Calculated properties

AlB₂(10-11) [P6/mmm] on top of BaPbO₃(001) [Imma] by r2SCAN+rVV10 -> shortest nearest-neighbour distance across the interface 1.49 Å, interface dipole -0.59 eV
β-Al₀.₂₅In₀.₂₅Ga₁.₅O₃/β-(AlₓGa₁₋ₓ)₂O₃ (x = 0.125) heterojunction on a (001) β-Al₀.₂₅Ga₁.₇₅O₃ substrate by a dielectric-dependent hybrid + SOC (remark: this method failed a lab check: barrier for holes) -> valence band offset E_v(first layer) − E_v(second layer) -0.001 eV
BeTe(110) [F-43m]/CuGaSe₂(110) [I-42d] heterojunction by r2SCAN+rVV10 with HSE06 band edges -> valence band offset E_v(film) − E_v(substrate) 0.20 eV
In₀.₃₁₂₅Ga₀.₆₈₇₅As₀.₆₈₇₅Sb₀.₃₁₂₅/AlAs₁₋ₓSbₓ (x = 0.8125) heterojunction on a (001) InP substrate by HSE06 + SOC -> conduction band offset E_c(second layer) − E_c(first layer) 0.628 eV, valence band offset E_v(first layer) − E_v(second layer) 0.092 eV, calculated bandgap of the first layer 0.478 eV, calculated bandgap of the second layer 1.197 eV
HfRu(110) [Pm-3m] on top of Sc₂Se₃(001) [Fddd] by r2SCAN+rVV10 -> shortest nearest-neighbour distance across the interface 2.63 Å, interface dipole 0.15 eV
MoSe₂(0001) [P6₃/mmc]/Cu₂HgSiTe₄(110) [I-42m] heterojunction by r2SCAN+rVV10 with HSE06 band edges -> valence band offset E_v(film) − E_v(substrate) -0.58 eV, conduction band offset E_c(film) − E_c(substrate) 0.13 eV
interface between Pb(111) and CrB-type NbB(010) by r2SCAN+rVV10 -> ideal work of separation 2.68 J/m2, work of adhesion (limited to the metal's work of cohesion) 0.93 J/m2, contact angle θ 0 deg, interface distance d_int 2.19 Å
Bi/β-Ga₂O₃(001) stack by r2SCAN with HSE06 band edges (remark: this method failed its lab check) -> n-type barrier height 1.16 eV, p-type barrier height 3.02 eV
YGa on β-Ga2O3(010) by r2SCAN -> specific interfacial energy -1.31 J/m2
WTe₂/PtTe₂ heterobilayer by r2SCAN+rVV10 with HSE06 band edges -> conduction band offset E_c(top layer) − E_c(bottom layer) 0.227 eV
ZrSe₂(0001) [P-3m1] on top of GeTe(111) [Fm-3m] by r2SCAN+rVV10 -> ideal work of separation 0.32 J/m2, shortest nearest-neighbour distance across the interface 2.88 Å, interface dipole 0.74 eV
ZnTe(100) [F-43m]/InP(100) [F-43m] heterojunction, coincidence cell 2 by r2SCAN+rVV10 with dielectric-dependent hybrid r2SCAN band edges (remark: this method missed its lab check) -> conduction band offset E_c(film) − E_c(substrate) 1.29 eV
Fm-3m Al(110) on P-4m2 AlGaAs2(100) [zincblende (110)] by r2SCAN+rVV10 (remark: this method failed a lab check: work of separation) -> ideal work of separation 1.16 J/m2
TaNi₃(010) [Pmmn] on top of TaN(100) [Fm-3m] by r2SCAN+rVV10 -> ideal work of separation 4.58 J/m2, shortest nearest-neighbour distance across the interface 1.94 Å, contact potential 1.62 eV
LaSi/Si(110) stack, with Zr segregation by r2SCAN with HSE06 band edges (remark: this method failed its lab check) -> n-type barrier height 0.39 eV, p-type barrier height 0.73 eV
Ag₃PO₄(110) [P-43n] on top of InAs(110) [F-43m] by r2SCAN+rVV10 -> ideal work of separation 1.04 J/m2, shortest nearest-neighbour distance across the interface 2.20 Å, interface dipole -0.28 eV